Relaxed structures from a DFT study of interstitial Mn at the 90° Shockley partial in Si (Fd-3m)

They can include metastable forms and reference structures, such as a clean host or a free molecule. Learned potentials proposed many of the starting structures, and made any amorphous part.

The defect in the dipole's cell (MnSi576, charge -1, net moment 6 μB), relaxed in r2SCAN:
577
Lattice="18.8433 -18.9121 -0.0004 21.0148 18.9121 -0.0003 0 0 15.3992" pbc="T T T"
Si 16.447 -13.004 0.036
Si 23.088 -12.983 0.041
Si 18.663 -12.209 0.033
Si 25.26 -12.14 0.039
Si 11.925 -9.861 0.029
Si 7.476 -6.652 0.043
Si 9.706 -5.79 0.041
Si 30.676 3.432 0.015
Si 30.698 5.83 0.02
Si 32.937 6.65 0.035
Si 26.252 9.062 0.001
Si 28.489 9.864 0.026
Si 15.178 12.158 0.034
Si 21.763 12.202 0.021
Si 17.362 12.966 0.009
Si 23.976 12.997 0.035
Si 17.281 15.307 0.031
Si 21.013 -16.15 0.082
Si 16.544 -15.362 0.071
Si 9.7 -3.374 0.062
Si 31.895 -2.893 0.1
Si 5.078 -2.747 0.093
Si 38.045 -0.408 0.098
Si 35.83 0.385 0.073
Si 35.351 2.717 0.076
Si 8.647 2.9 0.126
Si 4.346 3.575 0.091
Si 23.884 15.356 0.069
Si 19.448 16.14 0.058
Si 4.754 -0.39 0.237
Si 2.503 0.405 0.154
Si 32.421 -0.658 0.547
Si 9.095 0.621 0.524
Si 11.361 0.627 1.426
Si 34.523 -0.565 1.745
Si 15.742 -0.403 1.698
Si 24.661 0.406 1.741
Si 19.888 -3.553 1.84
Si 13.148 -3.481 1.824
Si 15.444 -2.748 1.825
Si 22.121 -2.739 1.839
Si 22.402 -0.389 1.778
Si 28.873 -0.444 1.759
Si 18 0.39 1.768
Si 18.284 2.738 1.826
Si 24.956 2.752 1.845
Si 11.776 2.91 1.786
Si 20.517 3.547 1.843
Si 13.991 3.594 1.809
Si 14.052 5.935 1.849
Si 15.266 -9.883 1.923
Si 21.946 -9.84 1.92
Si 28.516 -9.792 1.875
Si 17.501 -9.083 1.915
Si 24.143 -9.023 1.916
Si 30.73 -6.776 1.874
Si 17.543 -6.714 1.878
Si 24.168 -6.676 1.883
Si 13.081 -5.862 1.877
Si 19.775 -5.913 1.875
Si 26.376 -5.89 1.87
Si 26.456 -3.544 1.852
Si 28.673 -2.8 1.874
Si 27.247 3.496 1.856
Si 20.63 5.905 1.875
Si 27.324 5.873 1.893
Si 16.26 6.697 1.872
Si 22.861 6.701 1.886
Si 9.684 6.803 1.865
Si 16.283 9.041 1.91
Si 22.9 9.062 1.917
Si 11.897 9.818 1.872
Si 18.481 9.845 1.914
Si 25.129 9.851 1.929
Si 18.45 12.198 1.946
Si 17.7 -16.156 1.99
Si 19.895 -15.352 2
Si 19.784 -12.997 1.961
Si 15.269 -12.269 1.952
Si 21.982 -12.195 1.96
Si 10.808 -9.031 1.951
Si 10.826 -6.627 1.954
Si 32.921 -6.018 1.979
Si 6.322 -5.884 1.974
Si 32.889 -3.698 2.04
Si 6.253 -3.512 2.008
Si 35.039 -2.844 1.963
Si 8.473 -2.648 2.022
Si 39.063 0.403 2.033
Si 31.708 2.637 2.023
Si 5.44 2.77 2.027
Si 34.072 3.373 1.99
Si 7.567 3.664 2.038
Si 34.043 5.802 1.966
Si 7.506 5.996 1.969
Si 29.579 6.64 1.952
Si 29.602 9.039 1.952
Si 25.111 12.22 1.958
Si 20.651 12.986 1.951
Si 20.557 15.337 1.979
Si 22.748 16.146 2
Si 1.446 -0.405 2.074
Si 31.067 0.325 2.17
Si 5.812 0.422 2.192
Si 8.092 -0.31 2.383
Si 12.378 -0.308 3.421
Mn 33.397 0.753 3.544
Si 14.67 0.401 3.598
Si 12.028 -2.651 3.74
Si 19.076 -0.409 3.699
Si 25.591 -0.393 3.721
Si 21.324 0.405 3.711
Si 27.806 0.37 3.664
Si 14.999 2.745 3.726
Si 10.775 3.761 3.736
Si 18.621 -9.861 3.843
Si 25.22 -9.82 3.844
Si 14.156 -9.065 3.841
Si 20.837 -9.061 3.839
Si 27.417 -9.043 3.803
Si 14.192 -6.682 3.804
Si 20.867 -6.703 3.805
Si 27.416 -6.722 3.794
Si 29.636 -6.045 3.793
Si 16.442 -5.914 3.797
Si 23.079 -5.894 3.802
Si 29.644 -3.739 3.788
Si 16.545 -3.551 3.755
Si 23.175 -3.54 3.772
Si 18.803 -2.759 3.761
Si 25.389 -2.745 3.767
Si 28.303 2.696 3.821
Si 21.601 2.755 3.765
Si 17.221 3.533 3.754
Si 23.855 3.551 3.775
Si 17.325 5.889 3.792
Si 23.965 5.912 3.808
Si 10.778 6.067 3.778
Si 12.997 6.746 3.778
Si 19.539 6.693 3.803
Si 26.215 6.685 3.823
Si 12.998 9.068 3.799
Si 19.574 9.051 3.836
Si 15.203 9.824 3.845
Si 21.788 9.846 3.846
Si 21.008 -16.155 3.934
Si 16.536 -15.384 3.901
Si 16.431 -13.02 3.877
Si 23.08 -12.992 3.89
Si 18.65 -12.223 3.877
Si 25.252 -12.155 3.888
Si 11.92 -9.867 3.87
Si 7.478 -6.655 3.893
Si 9.707 -5.791 3.89
Si 9.702 -3.375 3.911
Si 5.076 -2.748 3.945
Si 37.974 -0.443 3.923
Si 35.313 2.725 3.944
Si 4.34 3.568 3.941
Si 30.677 5.827 3.907
Si 32.924 6.642 3.888
Si 26.252 9.062 3.851
Si 28.491 9.861 3.879
Si 15.176 12.154 3.896
Si 21.761 12.205 3.877
Si 17.348 12.991 3.877
Si 23.975 12.996 3.887
Si 17.262 15.344 3.919
Si 23.881 15.355 3.922
Si 19.447 16.123 3.913
Si 31.778 -2.882 3.961
Si 35.704 0.342 3.991
Si 2.492 0.401 4.015
Si 8.649 2.9 3.975
Si 30.627 3.431 3.952
Si 4.749 -0.392 4.095
Si 31.168 -0.634 4.374
Si 9.1 0.621 4.372
Si 11.366 0.628 5.275
Si 28.954 -0.622 5.421
Si 15.745 -0.403 5.549
Si 18.003 0.387 5.619
Si 11.777 2.911 5.635
Si 28.517 -9.79 5.725
Si 30.732 -6.778 5.728
Si 17.548 -6.704 5.728
Si 24.144 -6.702 5.732
Si 13.083 -5.863 5.725
Si 19.778 -5.91 5.726
Si 26.348 -5.934 5.717
Si 19.883 -3.552 5.694
Si 26.396 -3.6 5.695
Si 13.15 -3.482 5.672
Si 28.605 -2.916 5.687
Si 15.447 -2.749 5.674
Si 22.112 -2.741 5.696
Si 22.346 -0.389 5.662
Si 24.572 0.422 5.653
Si 18.285 2.735 5.676
Si 24.929 2.761 5.714
Si 20.517 3.545 5.694
Si 27.214 3.521 5.741
Si 13.992 3.595 5.658
Si 14.052 5.935 5.699
Si 20.63 5.903 5.724
Si 16.26 6.695 5.723
Si 22.861 6.699 5.737
Si 9.685 6.805 5.715
Si 11.902 9.817 5.726
Si 17.677 -16.161 5.838
Si 19.878 -15.361 5.845
Si 13.077 -13.014 5.821
Si 19.772 -13.005 5.808
Si 15.306 -12.222 5.8
Si 21.971 -12.207 5.807
Si 15.284 -9.852 5.77
Si 21.933 -9.853 5.769
Si 17.514 -9.066 5.764
Si 10.809 -9.034 5.8
Si 24.129 -9.044 5.765
Si 10.828 -6.628 5.803
Si 32.912 -5.969 5.812
Si 6.324 -5.886 5.823
Si 34.985 -2.754 5.838
Si 31.933 2.68 5.848
Si 27.312 5.889 5.76
Si 7.507 5.997 5.819
Si 29.57 6.648 5.825
Si 16.283 9.037 5.763
Si 29.6 9.044 5.812
Si 22.9 9.061 5.767
Si 18.479 9.846 5.764
Si 25.13 9.85 5.78
Si 18.445 12.2 5.797
Si 25.113 12.219 5.807
Si 20.644 12.994 5.806
Si 20.549 15.348 5.845
Si 32.85 -3.631 5.884
Si 6.255 -3.514 5.856
Si 8.476 -2.649 5.871
Si 1.395 -0.407 5.914
Si 38.984 0.392 5.881
Si 5.442 2.77 5.875
Si 34.156 3.532 5.85
Si 7.57 3.665 5.887
Si 22.742 16.149 5.851
Si 34.614 -0.403 5.952
Si 5.822 0.424 6.038
Si 32.323 0.351 6.142
Si 8.099 -0.31 6.23
Si 12.38 -0.307 7.272
Si 27.988 0.318 7.394
Si 14.671 0.401 7.449
Si 25.703 -0.395 7.516
Si 27.416 -6.726 7.644
Si 29.636 -6.045 7.645
Si 16.444 -5.911 7.649
Si 29.637 -3.74 7.626
Si 16.544 -3.55 7.609
Si 23.181 -3.534 7.624
Si 18.8 -2.759 7.616
Si 12.03 -2.65 7.589
Si 25.399 -2.741 7.613
Si 19.057 -0.408 7.564
Si 21.296 0.41 7.589
Si 14.997 2.746 7.576
Si 28.366 2.663 7.628
Si 21.591 2.757 7.624
Si 17.22 3.529 7.604
Si 23.844 3.558 7.641
Si 10.775 3.761 7.586
Si 17.325 5.885 7.642
Si 10.778 6.067 7.628
Si 12.998 6.743 7.629
Si 16.447 -12.999 7.731
Si 23.078 -12.993 7.738
Si 18.662 -12.21 7.729
Si 25.251 -12.156 7.737
Si 11.921 -9.854 7.727
Si 18.628 -9.85 7.694
Si 25.219 -9.823 7.694
Si 14.161 -9.059 7.692
Si 20.843 -9.055 7.69
Si 27.417 -9.046 7.654
Si 7.478 -6.651 7.746
Si 14.193 -6.678 7.656
Si 20.871 -6.697 7.656
Si 23.084 -5.89 7.654
Si 9.709 -5.791 7.74
Si 30.703 5.791 7.745
Si 23.96 5.918 7.665
Si 19.538 6.691 7.652
Si 26.209 6.695 7.685
Si 32.933 6.662 7.743
Si 19.574 9.049 7.682
Si 12.999 9.065 7.652
Si 26.251 9.069 7.707
Si 15.197 9.837 7.686
Si 21.788 9.846 7.694
Si 28.49 9.866 7.735
Si 15.165 12.174 7.729
Si 21.763 12.204 7.723
Si 17.341 13.002 7.72
Si 23.975 12.998 7.734
Si 21.005 -16.154 7.777
Si 16.545 -15.359 7.759
Si 9.703 -3.375 7.76
Si 31.763 -2.861 7.82
Si 5.079 -2.746 7.79
Si 37.929 -0.4 7.822
Si 2.491 0.402 7.838
Si 35.341 2.76 7.777
Si 8.649 2.9 7.825
Si 30.701 3.371 7.767
Si 4.338 3.567 7.787
Si 17.243 15.357 7.758
Si 23.885 15.358 7.768
Si 19.422 16.156 7.767
Si 4.748 -0.391 7.928
Si 35.659 0.404 7.87
Si 31.274 -0.582 8.192
Si 9.101 0.622 8.222
Si 11.365 0.628 9.125
Si 29.047 -0.602 9.23
Si 15.738 -0.403 9.405
Si 26.421 -3.583 9.541
Si 13.148 -3.481 9.524
Si 19.89 -3.547 9.546
Si 28.634 -2.888 9.529
Si 15.444 -2.749 9.527
Si 22.123 -2.736 9.547
Si 22.398 -0.387 9.497
Si 17.994 0.388 9.482
Si 24.654 0.408 9.465
Si 18.279 2.736 9.531
Si 11.777 2.912 9.486
Si 20.51 3.547 9.549
Si 13.991 3.597 9.51
Si 15.288 -9.846 9.622
Si 21.941 -9.845 9.62
Si 28.517 -9.792 9.576
Si 17.519 -9.061 9.615
Si 24.137 -9.035 9.615
Si 30.734 -6.779 9.578
Si 17.552 -6.699 9.579
Si 24.156 -6.692 9.583
Si 13.082 -5.861 9.577
Si 19.783 -5.905 9.578
Si 26.361 -5.921 9.567
Si 24.958 2.752 9.552
Si 27.257 3.49 9.56
Si 14.05 5.938 9.552
Si 20.627 5.904 9.576
Si 27.329 5.868 9.596
Si 16.26 6.697 9.568
Si 22.856 6.703 9.59
Si 9.684 6.804 9.566
Si 16.283 9.04 9.601
Si 22.899 9.064 9.618
Si 11.901 9.816 9.577
Si 18.48 9.847 9.607
Si 25.127 9.857 9.631
Si 18.449 12.201 9.634
Si 20.647 12.996 9.648
Si 17.698 -16.145 9.688
Si 19.893 -15.35 9.696
Si 13.082 -13.019 9.667
Si 19.785 -12.995 9.659
Si 15.311 -12.217 9.652
Si 21.981 -12.198 9.658
Si 10.81 -9.028 9.654
Si 10.827 -6.625 9.655
Si 32.915 -5.974 9.661
Si 6.322 -5.879 9.672
Si 32.855 -3.64 9.722
Si 6.255 -3.509 9.704
Si 34.992 -2.762 9.695
Si 8.476 -2.648 9.719
Si 39.057 0.411 9.713
Si 31.949 2.649 9.72
Si 5.438 2.77 9.724
Si 34.167 3.523 9.695
Si 7.567 3.664 9.737
Si 7.505 5.996 9.669
Si 29.588 6.627 9.661
Si 29.606 9.033 9.657
Si 25.111 12.225 9.657
Si 20.552 15.351 9.678
Si 22.746 16.15 9.694
Si 1.44 -0.401 9.754
Si 34.611 -0.416 9.814
Si 5.815 0.423 9.88
Si 8.094 -0.309 10.076
Si 32.327 0.308 10.06
Si 12.374 -0.308 11.123
Si 28.044 0.322 11.224
Si 14.664 0.402 11.302
Si 12.027 -2.651 11.44
Si 19.082 -0.407 11.411
Si 25.752 -0.388 11.362
Si 21.335 0.405 11.428
Si 14.995 2.746 11.427
Si 10.774 3.762 11.437
Si 18.636 -9.843 11.545
Si 25.224 -9.817 11.545
Si 14.164 -9.055 11.544
Si 20.85 -9.047 11.541
Si 27.421 -9.039 11.505
Si 14.195 -6.675 11.507
Si 20.881 -6.69 11.508
Si 27.425 -6.718 11.495
Si 29.645 -6.035 11.496
Si 16.446 -5.909 11.5
Si 23.095 -5.882 11.505
Si 29.654 -3.729 11.472
Si 16.547 -3.547 11.459
Si 23.198 -3.526 11.474
Si 18.806 -2.756 11.467
Si 25.421 -2.732 11.461
Si 28.388 2.666 11.475
Si 21.601 2.756 11.468
Si 17.216 3.535 11.456
Si 23.856 3.549 11.476
Si 17.322 5.891 11.491
Si 23.965 5.911 11.508
Si 10.778 6.069 11.48
Si 19.536 6.693 11.501
Si 26.214 6.686 11.518
Si 12.995 6.751 11.483
Si 19.574 9.049 11.528
Si 12.997 9.075 11.508
Si 26.252 9.064 11.55
Si 15.203 9.825 11.53
Si 21.787 9.849 11.543
Si 21.008 -16.151 11.631
Si 16.562 -15.346 11.611
Si 16.458 -12.989 11.581
Si 23.082 -12.988 11.591
Si 18.672 -12.201 11.579
Si 25.254 -12.152 11.589
Si 11.926 -9.853 11.577
Si 7.476 -6.65 11.591
Si 9.707 -5.789 11.592
Si 9.701 -3.373 11.611
Si 5.078 -2.745 11.64
Si 38.021 -0.397 11.638
Si 35.797 0.417 11.622
Si 35.369 2.76 11.615
Si 30.729 3.376 11.618
Si 4.341 3.571 11.64
Si 30.714 5.795 11.596
Si 32.944 6.661 11.591
Si 28.489 9.867 11.574
Si 15.181 12.155 11.566
Si 21.762 12.207 11.57
Si 17.356 12.987 11.564
Si 23.975 13 11.584
Si 17.271 15.337 11.594
Si 23.884 15.359 11.616
Si 19.445 16.152 11.604
Si 31.794 -2.887 11.677
Si 2.506 0.406 11.692
Si 8.648 2.901 11.675
Si 4.757 -0.388 11.781
Si 31.379 -0.61 12.11
Si 9.095 0.622 12.071
Si 11.36 0.628 12.975
Si 29.12 -0.585 13.07
Si 15.742 -0.403 13.25
Si 22.423 -0.387 13.349
Si 17.999 0.389 13.321
Si 24.693 0.406 13.315
Si 11.775 2.91 13.335
Si 28.521 -9.783 13.428
Si 17.555 -6.697 13.43
Si 24.167 -6.682 13.434
Si 30.737 -6.748 13.441
Si 13.082 -5.862 13.428
Si 19.786 -5.903 13.428
Si 26.375 -5.905 13.418
Si 26.444 -3.566 13.392
Si 13.148 -3.481 13.374
Si 19.897 -3.545 13.396
Si 28.661 -2.861 13.375
Si 15.445 -2.748 13.376
Si 22.133 -2.734 13.396
Si 18.283 2.738 13.377
Si 24.961 2.756 13.395
Si 20.516 3.547 13.393
Si 27.249 3.5 13.392
Si 13.989 3.595 13.359
Si 14.051 5.935 13.399
Si 20.628 5.906 13.423
Si 27.325 5.876 13.438
Si 16.258 6.698 13.42
Si 22.859 6.7 13.435
Si 9.687 6.81 13.417
Si 11.9 9.839 13.435
Si 17.694 -16.148 13.546
Si 13.097 -13.017 13.516
Si 19.784 -12.994 13.512
Si 15.32 -12.211 13.503
Si 21.982 -12.195 13.51
Si 15.292 -9.843 13.473
Si 21.946 -9.84 13.472
Si 17.522 -9.059 13.466
Si 10.811 -9.031 13.503
Si 24.142 -9.027 13.466
Si 10.827 -6.626 13.505
Si 32.941 -6.005 13.501
Si 6.322 -5.883 13.521
Si 35.036 -2.773 13.52
Si 34.812 -0.402 13.544
Si 34.196 3.527 13.543
Si 7.508 6.001 13.52
Si 29.578 6.65 13.492
Si 16.283 9.041 13.455
Si 29.602 9.046 13.498
Si 22.899 9.061 13.464
Si 18.484 9.836 13.456
Si 25.129 9.851 13.478
Si 18.456 12.185 13.481
Si 25.111 12.22 13.505
Si 20.65 12.993 13.498
Si 20.557 15.348 13.527
Si 22.75 16.15 13.546
Si 19.891 -15.349 13.551
Si 32.913 -3.685 13.555
Si 6.253 -3.511 13.555
Si 8.473 -2.648 13.57
Si 1.452 -0.399 13.608
Si 39.074 0.41 13.569
Si 31.984 2.665 13.572
Si 5.442 2.773 13.575
Si 7.569 3.668 13.587
Si 5.817 0.426 13.737
Si 32.595 0.358 13.827
Si 8.094 -0.309 13.929
Si 12.375 -0.307 14.972
Si 28.124 0.341 15.089
Si 14.667 0.401 15.148
Si 25.801 -0.392 15.215
Si 27.451 -6.68 15.348
Si 16.444 -5.912 15.349
Si 29.693 -3.606 15.347
Si 16.546 -3.55 15.308
Si 23.205 -3.525 15.324
Si 18.802 -2.757 15.312
Si 25.434 -2.73 15.313
Si 12.027 -2.65 15.29
Si 19.075 -0.407 15.251
Si 21.323 0.407 15.263
Si 14.997 2.745 15.275
Si 28.369 2.693 15.309
Si 21.602 2.757 15.315
Si 17.219 3.534 15.304
Si 23.859 3.551 15.323
Si 10.774 3.76 15.286
Si 17.324 5.89 15.341
Si 10.778 6.066 15.328
Si 12.997 6.744 15.329
Si 18.631 -9.85 15.396
Si 25.235 -9.801 15.395
Si 14.16 -9.061 15.395
Si 20.846 -9.05 15.392
Si 27.434 -9.011 15.355
Si 14.193 -6.68 15.358
Si 20.88 -6.692 15.357
Si 23.095 -5.881 15.354
Si 29.666 -5.945 15.357
Si 23.965 5.912 15.357
Si 19.538 6.693 15.352
Si 26.215 6.684 15.369
Si 13 9.065 15.351
Si 19.574 9.051 15.383
Si 15.202 9.827 15.388
Si 21.789 9.845 15.393
